DFT results

With WC, we obtain for Cr2Ru (Fd-3m) an electronic DOS in a window of about ±0.4 eV centered on the Fermi energy of 0.806 states/eV per atom.
With PBEsol, we obtain for Al3As2Sb (Imm2) (+3% biaxial strain in the (010) plane) a lowest zone-center optical phonon frequency (negative if imaginary) of 74.66 cm-1, a mean phonon thermal conductivity κph at a temperature of 300 K of 32.32 W/m-K and a directionally averaged lattice thermal conductivity at 300 K without isotope scattering of 32.83 W/m-K.